Relaxed structures from a DFT study of the reaction SiH2Cl2(g) + H* → SiHCl2* + H2(g) (exchange with a surface group; the two bonds swap partners) at a surface Sn atom next to Ge on H-covered Ge(001)-2×1

They can include metastable forms and reference structures, such as a clean host or a free molecule. Learned potentials proposed many of the starting structures, and made any amorphous part.

A slab (Cl2Ge111H50SiSn), relaxed in r2SCAN+rVV10 with the first 64 atoms held:
165
Lattice="16.001 0 0 0 16.001 0 0 0 27.5" pbc="T T F"
H 2 0.829 6
H 6 0.829 6
H 10.001 0.829 6
H 14.001 0.829 6
H 2 3.171 6
H 6 3.171 6
H 10.001 3.171 6
H 14.001 3.171 6
H 2 4.829 6
H 6 4.829 6
H 10.001 4.829 6
H 14.001 4.829 6
H 2 7.171 6
H 6 7.171 6
H 10.001 7.171 6
H 14.001 7.171 6
H 2 8.83 6
H 6 8.83 6
H 10.001 8.83 6
H 14.001 8.83 6
H 2 11.172 6
H 6 11.172 6
H 10.001 11.172 6
H 14.001 11.172 6
H 2 12.83 6
H 6 12.83 6
H 10.001 12.83 6
H 14.001 12.83 6
H 2 15.172 6
H 6 15.172 6
H 10.001 15.172 6
H 14.001 15.172 6
Ge 2 2 7
Ge 6 2 7
Ge 10.001 2 7
Ge 14.001 2 7
Ge 2 6 7
Ge 6 6 7
Ge 10.001 6 7
Ge 14.001 6 7
Ge 2 10.001 7
Ge 6 10.001 7
Ge 10.001 10.001 7
Ge 14.001 10.001 7
Ge 2 14.001 7
Ge 6 14.001 7
Ge 10.001 14.001 7
Ge 14.001 14.001 7
Ge 0 2 8.414
Ge 4 2 8.414
Ge 8.001 2 8.414
Ge 12.001 2 8.414
Ge 0 6 8.414
Ge 4 6 8.414
Ge 8.001 6 8.414
Ge 12.001 6 8.414
Ge 0 10.001 8.414
Ge 4 10.001 8.414
Ge 8.001 10.001 8.414
Ge 12.001 10.001 8.414
Ge 0 14.001 8.414
Ge 4 14.001 8.414
Ge 8.001 14.001 8.414
Ge 12.001 14.001 8.414
Ge 4.033 0 9.822
Ge 7.968 0 9.822
Ge 12.034 0.001 9.817
Ge 15.973 0.001 9.82
Ge 4.029 3.998 9.82
Ge 7.973 4.001 9.826
Ge 12.03 4.001 9.824
Ge 15.971 3.999 9.821
Ge 4.035 8.001 9.826
Ge 7.967 8.001 9.825
Ge 12.024 7.999 9.826
Ge 15.968 7.999 9.82
Ge 4.029 12.003 9.82
Ge 7.973 12 9.826
Ge 12.028 12 9.823
Ge 15.972 12.002 9.82
Ge 2.002 0.001 11.148
Ge 10.004 0.001 11.14
Ge 2 3.999 11.149
Ge 1.999 7.998 11.146
Ge 2 12.002 11.149
Ge 10.003 4.009 11.161
Ge 9.993 7.999 11.162
Ge 10.002 11.992 11.163
Ge 14.003 0.005 11.31
Ge 5.996 3.993 11.314
Ge 14.003 3.997 11.314
Ge 6.003 8.003 11.332
Ge 13.998 7.995 11.315
Ge 5.997 12.008 11.315
Ge 14.003 12.004 11.311
Ge 5.999 15.999 11.322
Ge 2.002 1.999 12.513
Ge 10.004 1.996 12.507
Ge 1.998 6 12.512
Ge 9.994 6.007 12.54
Ge 1.996 9.998 12.507
Ge 9.994 9.991 12.539
Ge 2.004 14.003 12.513
Ge 10.003 14.007 12.506
Ge 6 1.996 12.784
Ge 14.003 2 12.778
Ge 5.99 5.987 12.778
Ge 14.002 5.993 12.776
Ge 5.991 10.018 12.783
Ge 14.001 10 12.763
Ge 6.001 14.001 12.79
Ge 14.003 14.009 12.765
Ge 0.118 2 14.07
Ge 3.882 1.998 14.075
Ge 8.123 1.976 14.066
Ge 11.886 1.997 14.067
Ge 8.091 5.936 14.081
Ge 0.116 5.998 14.07
Ge 3.878 5.997 14.073
Ge 11.896 5.998 14.081
Ge 0.107 9.994 14.057
Ge 3.874 10.001 14.072
Ge 11.903 9.996 14.07
Ge 8.094 10.069 14.087
Ge 0.11 14.01 14.058
Ge 3.882 14.004 14.083
Ge 8.125 14.024 14.071
Ge 11.893 14.011 14.056
Ge 0.748 0 15.332
Ge 3.244 0.001 15.342
Ge 8.762 0.001 15.34
Ge 11.257 -0.001 15.332
Ge 0.749 3.999 15.333
Ge 3.244 3.998 15.335
Ge 8.756 3.955 15.331
Ge 11.252 3.992 15.333
Ge 0.746 8.001 15.328
Ge 3.243 8 15.332
Ge 0.715 12.002 15.309
Ge 3.202 12 15.313
Ge 8.795 12.048 15.318
Ge 11.282 12.009 15.313
Ge 11.395 8.001 15.392
Sn 8.73 8 15.55
H 3.776 0.004 16.785
H 8.222 0.002 16.779
H 0.211 3.998 16.774
H 3.779 4.001 16.778
H 8.219 3.962 16.772
H 11.784 3.984 16.777
H 0.209 8.005 16.77
H 3.78 8.007 16.775
H 12.085 8.003 16.767
H 6.021 10.739 16.814
H 0.192 12 16.756
H 3.665 11.993 16.78
H 8.327 12.043 16.778
H 11.805 12.018 16.759
H 0.205 15.997 16.772
H 11.801 15.998 16.771
H 8.113 7.991 17.155
Cl 5.994 13.355 18.049
Si 5.902 11.313 18.168
H 4.648 10.936 18.842
Cl 7.457 10.622 19.3

A slab (Cl2Ge111H50SiSn), relaxed in r2SCAN+rVV10 with the first 64 atoms held:
165
Lattice="16.001 0 0 0 16.001 0 0 0 27.5" pbc="T T F"
H 2 0.829 6
H 6 0.829 6
H 10.001 0.829 6
H 14.001 0.829 6
H 2 3.171 6
H 6 3.171 6
H 10.001 3.171 6
H 14.001 3.171 6
H 2 4.829 6
H 6 4.829 6
H 10.001 4.829 6
H 14.001 4.829 6
H 2 7.171 6
H 6 7.171 6
H 10.001 7.171 6
H 14.001 7.171 6
H 2 8.83 6
H 6 8.83 6
H 10.001 8.83 6
H 14.001 8.83 6
H 2 11.172 6
H 6 11.172 6
H 10.001 11.172 6
H 14.001 11.172 6
H 2 12.83 6
H 6 12.83 6
H 10.001 12.83 6
H 14.001 12.83 6
H 2 15.172 6
H 6 15.172 6
H 10.001 15.172 6
H 14.001 15.172 6
Ge 2 2 7
Ge 6 2 7
Ge 10.001 2 7
Ge 14.001 2 7
Ge 2 6 7
Ge 6 6 7
Ge 10.001 6 7
Ge 14.001 6 7
Ge 2 10.001 7
Ge 6 10.001 7
Ge 10.001 10.001 7
Ge 14.001 10.001 7
Ge 2 14.001 7
Ge 6 14.001 7
Ge 10.001 14.001 7
Ge 14.001 14.001 7
Ge 0 2 8.414
Ge 4 2 8.414
Ge 8.001 2 8.414
Ge 12.001 2 8.414
Ge 0 6 8.414
Ge 4 6 8.414
Ge 8.001 6 8.414
Ge 12.001 6 8.414
Ge 0 10.001 8.414
Ge 4 10.001 8.414
Ge 8.001 10.001 8.414
Ge 12.001 10.001 8.414
Ge 0 14.001 8.414
Ge 4 14.001 8.414
Ge 8.001 14.001 8.414
Ge 12.001 14.001 8.414
Ge 4.031 -0.001 9.819
Ge 7.969 0 9.82
Ge 12.039 -0.001 9.816
Ge 15.972 0 9.821
Ge 4.029 4 9.82
Ge 7.973 4.002 9.826
Ge 12.028 4.003 9.826
Ge 15.97 4 9.821
Ge 4.033 7.999 9.826
Ge 7.968 8 9.826
Ge 12.024 7.998 9.831
Ge 15.967 8 9.824
Ge 4.028 12.003 9.817
Ge 7.974 12 9.824
Ge 12.033 12.001 9.82
Ge 15.972 12.002 9.819
Ge 2.001 0 11.148
Ge 2 4.001 11.149
Ge 1.999 7.999 11.15
Ge 2 12.001 11.147
Ge 10.008 15.998 11.134
Ge 10.001 4.015 11.165
Ge 9.991 7.994 11.168
Ge 10.007 11.994 11.153
Ge 5.997 -0.001 11.314
Ge 14.004 -0.001 11.317
Ge 5.997 3.998 11.315
Ge 14.002 3.998 11.316
Ge 6.003 7.997 11.33
Ge 13.997 7.999 11.324
Ge 5.995 12.008 11.308
Ge 14.005 12.004 11.313
Ge 2.002 2 12.511
Ge 10.012 1.993 12.495
Ge 1.998 6 12.515
Ge 1.999 10.001 12.51
Ge 10.003 9.998 12.527
Ge 2.001 14.001 12.51
Ge 10.005 14.003 12.504
Ge 9.98 6.008 12.56
Ge 5.998 1.996 12.774
Ge 14.004 1.998 12.777
Ge 5.989 5.986 12.789
Ge 13.998 5.993 12.781
Ge 5.987 10.017 12.768
Ge 14.004 10.009 12.775
Ge 6 14.004 12.777
Ge 14.003 14.001 12.778
Ge 8.126 1.972 14.038
Ge 0.118 1.999 14.068
Ge 3.884 1.999 14.071
Ge 11.887 1.996 14.063
Ge 8.078 5.928 14.118
Ge 0.114 5.999 14.071
Ge 3.876 5.997 14.08
Ge 11.892 5.996 14.091
Ge 0.117 10.003 14.068
Ge 3.879 10.003 14.07
Ge 11.899 10.003 14.076
Ge 8.094 10.074 14.051
Ge 0.119 14.001 14.069
Ge 3.883 14.001 14.07
Ge 8.121 14.023 14.059
Ge 11.886 14.003 14.065
Ge 0.753 0 15.33
Ge 3.248 -0.001 15.331
Ge 8.758 0.003 15.322
Ge 11.251 0 15.328
Ge 8.754 3.926 15.33
Ge 0.748 3.997 15.331
Ge 3.242 3.995 15.336
Ge 11.248 3.985 15.337
Ge 0.75 8.002 15.329
Ge 3.247 8.003 15.333
Ge 0.751 12.002 15.33
Ge 3.246 12.002 15.331
Ge 8.752 12.042 15.32
Ge 11.248 12.007 15.329
Ge 11.394 8.006 15.395
Sn 8.731 8.03 15.535
H 0.216 -0.001 16.772
H 3.784 -0.001 16.773
H 8.21 0.012 16.759
H 11.787 0.001 16.77
H 8.215 3.849 16.763
H 0.211 3.993 16.773
H 3.768 3.986 16.781
H 11.78 3.968 16.781
H 0.214 8.004 16.771
H 3.778 8.011 16.777
H 12.07 8.014 16.776
H 0.214 12.002 16.772
H 3.782 12.002 16.774
H 8.211 12.02 16.76
H 11.776 12.014 16.775
H 8.123 8.184 17.137
Cl 6.168 5.801 17.859
Cl 9.421 5.807 18.756
Si 7.512 6.269 19.327
H 7.437 7.715 19.592
H 7.188 5.454 20.51

A slab (Cl2Ge111H50SiSn), relaxed in r2SCAN+rVV10 with the first 64 atoms held:
165
Lattice="16.001 0 0 0 16.001 0 0 0 27.5" pbc="T T F"
H 2 0.829 6
H 6 0.829 6
H 10.001 0.829 6
H 14.001 0.829 6
H 2 3.171 6
H 6 3.171 6
H 10.001 3.171 6
H 14.001 3.171 6
H 2 4.829 6
H 6 4.829 6
H 10.001 4.829 6
H 14.001 4.829 6
H 2 7.171 6
H 6 7.171 6
H 10.001 7.171 6
H 14.001 7.171 6
H 2 8.83 6
H 6 8.83 6
H 10.001 8.83 6
H 14.001 8.83 6
H 2 11.172 6
H 6 11.172 6
H 10.001 11.172 6
H 14.001 11.172 6
H 2 12.83 6
H 6 12.83 6
H 10.001 12.83 6
H 14.001 12.83 6
H 2 15.172 6
H 6 15.172 6
H 10.001 15.172 6
H 14.001 15.172 6
Ge 2 2 7
Ge 6 2 7
Ge 10.001 2 7
Ge 14.001 2 7
Ge 2 6 7
Ge 6 6 7
Ge 10.001 6 7
Ge 14.001 6 7
Ge 2 10.001 7
Ge 6 10.001 7
Ge 10.001 10.001 7
Ge 14.001 10.001 7
Ge 2 14.001 7
Ge 6 14.001 7
Ge 10.001 14.001 7
Ge 14.001 14.001 7
Ge 0 2 8.414
Ge 4 2 8.414
Ge 8.001 2 8.414
Ge 12.001 2 8.414
Ge 0 6 8.414
Ge 4 6 8.414
Ge 8.001 6 8.414
Ge 12.001 6 8.414
Ge 0 10.001 8.414
Ge 4 10.001 8.414
Ge 8.001 10.001 8.414
Ge 12.001 10.001 8.414
Ge 0 14.001 8.414
Ge 4 14.001 8.414
Ge 8.001 14.001 8.414
Ge 12.001 14.001 8.414
Ge 4.031 0 9.821
Ge 7.969 0 9.821
Ge 12.037 0 9.819
Ge 15.972 0 9.821
Ge 4.028 3.998 9.818
Ge 7.973 4.001 9.825
Ge 12.031 4 9.823
Ge 15.971 3.999 9.82
Ge 4.033 8.001 9.826
Ge 7.969 8.001 9.826
Ge 12.026 8.001 9.83
Ge 15.967 8.001 9.823
Ge 4.029 12.002 9.82
Ge 7.974 11.999 9.826
Ge 12.03 11.999 9.824
Ge 15.971 12.001 9.821
Ge 2.001 -0.001 11.15
Ge 10.004 0.001 11.139
Ge 2 3.999 11.149
Ge 1.999 8 11.149
Ge 1.999 12.001 11.149
Ge 10.004 4.008 11.158
Ge 9.993 8.001 11.166
Ge 10.003 11.99 11.162
Ge 5.998 0 11.316
Ge 14.004 0.001 11.317
Ge 5.995 3.992 11.31
Ge 14.004 3.996 11.314
Ge 6.003 8.001 11.328
Ge 13.998 8 11.324
Ge 5.997 12.006 11.313
Ge 14.003 12.003 11.316
Ge 2.001 1.999 12.512
Ge 10.004 1.997 12.507
Ge 1.997 5.999 12.511
Ge 9.996 6.004 12.537
Ge 1.997 10.001 12.511
Ge 9.994 9.993 12.546
Ge 2 14.001 12.514
Ge 10.004 14.005 12.503
Ge 5.999 1.996 12.78
Ge 14.003 1.999 12.779
Ge 5.985 5.984 12.772
Ge 14.004 5.991 12.776
Ge 5.989 10.015 12.779
Ge 14.002 10.007 12.78
Ge 5.997 14.004 12.779
Ge 14.004 14.002 12.777
Ge 0.118 1.999 14.07
Ge 3.881 1.998 14.073
Ge 8.12 1.976 14.062
Ge 11.885 1.997 14.068
Ge 8.086 5.922 14.069
Ge 0.116 5.998 14.07
Ge 3.876 5.996 14.071
Ge 11.897 5.994 14.078
Ge 0.116 10.001 14.071
Ge 3.876 10.002 14.072
Ge 11.896 10.001 14.089
Ge 8.089 10.067 14.087
Ge 0.117 14.001 14.072
Ge 3.881 14 14.073
Ge 8.12 14.027 14.057
Ge 11.886 14.007 14.061
Ge 0.749 0 15.334
Ge 3.247 -0.001 15.335
Ge 8.76 -0.001 15.333
Ge 11.253 0 15.332
Ge 0.748 3.998 15.332
Ge 3.245 3.998 15.334
Ge 8.753 3.951 15.33
Ge 11.25 3.992 15.335
Ge 0.748 7.999 15.331
Ge 3.246 7.999 15.33
Ge 0.749 12 15.335
Ge 3.246 12.001 15.336
Ge 11.257 12.017 15.333
Ge 8.758 12.055 15.328
Ge 11.394 7.991 15.393
Sn 8.728 7.983 15.53
H 0.211 0.002 16.776
H 3.783 0.002 16.778
H 11.792 -0.001 16.773
H 0.209 3.998 16.773
H 3.782 4 16.776
H 8.211 3.964 16.77
H 11.781 3.989 16.779
H 0.214 7.998 16.773
H 3.783 7.998 16.772
H 12.067 7.989 16.777
H 0.21 11.999 16.777
H 3.787 12 16.776
H 11.791 12.041 16.776
H 8.214 12.063 16.77
H 8.216 15.995 16.772
H 8.112 7.969 17.141
H 10.043 10.072 17.454
Si 9.605 10.075 18.862
H 8.142 10.107 19.009
Cl 10.332 8.388 19.751
Cl 10.381 11.736 19.758

A slab (Cl2Ge111H48SiSn), relaxed in r2SCAN+rVV10 with the first 64 atoms held:
163
Lattice="16.001 0 0 0 16.001 0 0 0 27.5" pbc="T T F"
H 2 0.829 6
H 6 0.829 6
H 10.001 0.829 6
H 14.001 0.829 6
H 2 3.171 6
H 6 3.171 6
H 10.001 3.171 6
H 14.001 3.171 6
H 2 4.829 6
H 6 4.829 6
H 10.001 4.829 6
H 14.001 4.829 6
H 2 7.171 6
H 6 7.171 6
H 10.001 7.171 6
H 14.001 7.171 6
H 2 8.83 6
H 6 8.83 6
H 10.001 8.83 6
H 14.001 8.83 6
H 2 11.172 6
H 6 11.172 6
H 10.001 11.172 6
H 14.001 11.172 6
H 2 12.83 6
H 6 12.83 6
H 10.001 12.83 6
H 14.001 12.83 6
H 2 15.172 6
H 6 15.172 6
H 10.001 15.172 6
H 14.001 15.172 6
Ge 2 2 7
Ge 6 2 7
Ge 10.001 2 7
Ge 14.001 2 7
Ge 2 6 7
Ge 6 6 7
Ge 10.001 6 7
Ge 14.001 6 7
Ge 2 10.001 7
Ge 6 10.001 7
Ge 10.001 10.001 7
Ge 14.001 10.001 7
Ge 2 14.001 7
Ge 6 14.001 7
Ge 10.001 14.001 7
Ge 14.001 14.001 7
Ge 0 2 8.414
Ge 4 2 8.414
Ge 8.001 2 8.414
Ge 12.001 2 8.414
Ge 0 6 8.414
Ge 4 6 8.414
Ge 8.001 6 8.414
Ge 12.001 6 8.414
Ge 0 10.001 8.414
Ge 4 10.001 8.414
Ge 8.001 10.001 8.414
Ge 12.001 10.001 8.414
Ge 0 14.001 8.414
Ge 4 14.001 8.414
Ge 8.001 14.001 8.414
Ge 12.001 14.001 8.414
Ge 4.029 0 9.821
Ge 7.97 -0.001 9.823
Ge 12.037 0.001 9.819
Ge 15.97 0 9.822
Ge 4.03 3.999 9.818
Ge 7.973 4.001 9.826
Ge 12.034 4 9.82
Ge 15.974 4 9.821
Ge 4.03 8.001 9.827
Ge 7.968 8 9.826
Ge 12.026 8.001 9.828
Ge 15.968 8.001 9.824
Ge 4.03 12.002 9.818
Ge 7.973 11.999 9.827
Ge 12.029 12.001 9.824
Ge 15.97 12.003 9.82
Ge 1.998 8 11.149
Ge 1.999 12.005 11.146
Ge 10.006 15.999 11.142
Ge 2 0.003 11.151
Ge 2.003 4.004 11.152
Ge 10.009 4.003 11.152
Ge 9.994 7.998 11.163
Ge 10.001 11.988 11.162
Ge 5.998 0.002 11.318
Ge 14.003 0.001 11.319
Ge 5.996 3.995 11.313
Ge 14.005 3.995 11.312
Ge 6.002 7.997 11.327
Ge 13.998 8.002 11.322
Ge 5.995 12.008 11.312
Ge 14.002 12.008 11.313
Ge 2.002 2.004 12.513
Ge 10.006 1.996 12.506
Ge 2.008 6.002 12.517
Ge 10.005 6 12.527
Ge 1.992 10.004 12.506
Ge 9.994 9.988 12.542
Ge 2 14.002 12.512
Ge 10.006 14.002 12.506
Ge 6 1.999 12.782
Ge 14.003 2 12.778
Ge 5.986 5.986 12.779
Ge 14.007 5.99 12.771
Ge 5.979 10.013 12.773
Ge 14.001 10.012 12.771
Ge 5.998 14.004 12.779
Ge 14.003 14.004 12.78
Ge 0.117 2.003 14.07
Ge 3.883 2.005 14.075
Ge 8.123 1.982 14.061
Ge 11.886 2.001 14.067
Ge 8.099 5.926 14.056
Ge 0.118 5.999 14.064
Ge 3.881 6.004 14.089
Ge 11.903 5.99 14.075
Ge 0.11 10.006 14.063
Ge 3.869 10.005 14.067
Ge 11.897 10.004 14.079
Ge 8.08 10.076 14.076
Ge 0.119 14.003 14.071
Ge 3.881 14.005 14.07
Ge 8.12 14.025 14.06
Ge 11.885 14.004 14.067
Ge 0.751 0.003 15.332
Ge 3.247 0.004 15.334
Ge 8.758 0.002 15.33
Ge 11.253 0.003 15.331
Ge 0.751 4.002 15.333
Ge 3.246 4.002 15.344
Ge 8.757 3.958 15.331
Ge 11.25 3.993 15.335
Ge 0.739 8.004 15.323
Ge 3.232 8.011 15.334
Ge 0.749 12.002 15.331
Ge 3.244 12.006 15.33
Ge 11.249 12.008 15.331
Ge 8.753 12.051 15.332
Ge 11.404 7.995 15.383
Sn 8.739 7.996 15.518
H 0.217 0.001 16.775
H 3.781 0.004 16.776
H 11.789 0.002 16.772
H 0.205 4.001 16.771
H 3.779 3.995 16.787
H 8.219 3.96 16.769
H 11.788 3.987 16.777
H 0.208 8.004 16.766
H 3.738 8.041 16.784
H 12.069 7.994 16.769
H 0.214 11.998 16.774
H 3.784 11.999 16.77
H 8.215 12.041 16.774
H 11.777 12.016 16.777
H 8.217 15.997 16.77
Cl 6.141 6.349 17.68
Si 7.812 7.545 17.876
H 7.405 8.698 18.71
Cl 9.235 6.506 18.941
